First-principles data

bare Ru(0001), trimethylaluminium adsorbed on a full inhibitor layer of (dimethylamino)trimethylsilane (bound by SiMe3(NMe2) → SiC5H14N* + ½ H2; 1.9 per nm²), less one molecule per cell,, 1.57 nm² cell; r2SCAN+rVV10; shortest distance from the molecule's Al to the surface's Ru 2.54 Å; height of the precursor's Al above the undisturbed layer's top heavy atom -2.6 Å; net Bader charge of the adsorbed molecule 0.39 e